1. orthorhombic Ru₆Rh₆CuNi₃ (Fmm2): BEEF-vdW density of states within about 0.4 eV of the Fermi level 1.358 states/eV per atom
2. Sn4Si7C (P3m1): DFT-HSE06 density of states within about 0.4 eV of the Fermi level 0.075 states/eV per atom
3. V2CrFe (Fm-3m): MACE-MPA-0 (machine-learned potential) longitudinal speed of sound in a polycrystal 7.199 km/s, transverse speed of sound in a polycrystal 3.739 km/s, elastic Debye temperature 542.6 K
4. cubic Na₉AsTe₃ (Pm-3m): DFT-HSE06 computed band gap 1.26 eV
5. MnNb2S4Se2 (P3m1), spins alternating (10-10) planes: rVV10 volume 20.7 Å³ per atom
6. orthorhombic CuAsTe₃ (Cmc2₁): DFT-HSE06 formation energy -0.02 eV per atom
7. MnPt6In (P4/mmm), +5.4% shear strain between [110] and [001]: WC net magnetic moment 0.51 μB per atom
8. ullmannite-type IrBiS, -3.6% strain applied along the [001] axis: AM05 computed band gap 0.75 eV
9. trigonal Sn₄TeS₇ (P3m1), (0001) in-plane biaxial strain of +3%: HSE06+D3(BJ) (remark: doubtful) hole mass (harmonic mean over directions) 3.837 m_e
10. monoclinic TaCr₂Mo₈ (C2/m): SevenNet-l3i5 (machine-learned potential) lowest optical phonon at the zone centre (negative if imaginary) 94.11 cm⁻¹
11. tetragonal SrTiO₃ (STO) (I4/m): DFT-r2SCAN density 4.311 g/cm³, mean distance to the nearest neighbour 1.943 Å, lattice constant a 12.30 Å, lattice constant c 3.739 Å, mean distance from the Sr site to its 5 nearest neighbours 2.500 Å [lab value: SrTiO3 (Pm-3m): density = 5110 kg/m³ (298 K)]
12. tetragonal MgGe₂ (P4₂/mnm): HSEsol computed band gap 0.00 eV
13. Ba2Pd2TeSeO12 (C2), on the lattice of Ca2Pd2TeSeO12: DFT (LDA) mean electron effective mass 1.52 electron masses
14. C₃NH₅I, two-dimensional crystal, in the unit cell of C₃NH₅Br: r2SCAN+D3(BJ) mean electron effective mass 4.69 electron masses
15. YNiS3 (Pnma), -3% biaxial strain in the (001) plane: DFT-r2SCAN density of states within about 0.4 eV of the Fermi level 0.426 states/eV per atom
16. monoclinic AsS₂ (C2/m), -1% strain applied along the [010] axis: HSE06+D3 mean electron effective mass 0.57 electron masses